BH₃Na (space group P-1, #2) by TM → computed band gap 4.7 eV
K2CdSnS4 (space group I-4) by HISS → computed band gap 3.5 eV; vs experimental value: K2CdSnS4 (monoclinic): band gap 2.2 eV
(11-20)-oriented IrKS₂ surface (space group R-3m, #166), d_slab = 7.4 Å by HSEsol → computed band gap 1.4 eV
(10-11)-oriented CaO₃Zr surface (space group R-3, #148), d_slab = 9.2 Å by DFT (LDA) → computed band gap 3.7 eV
Cu3Au-type Mn₃Sb by hybrid DFT (HSE06) → computed band gap 0.0 eV
Pb2Sn4S3Se3 (space group P-3m1), (10-10) surface, 10.8 Å film by hybrid DFT (HSE06) → computed band gap 0.7 eV
RhCo2Ni2Al5 (space group P4/mmm), (101) surface, 8.4 Å film by DFT (r2SCAN) → computed band gap 0.0 eV
(001)-oriented Rh₄Ru surface (space group I4/m, #87), d_slab = 7.5 Å by hybrid DFT (HSE06) → computed band gap 0.0 eV
Mn₅Si (space group P-62m, #189) by DFT (PBEsol) → computed band gap 0.0 eV
As₃SbY₄ (space group Cmmm, #65) by vdW-DF-C09 → computed band gap 0.0 eV
Ag6Ga4Al2Se5S7 (space group P1) by hybrid DFT (HSE06) → computed band gap 2.2 eV
Ba2SiO4 (space group P21/m) by hybrid DFT (HSE06) → computed band gap 6.0 eV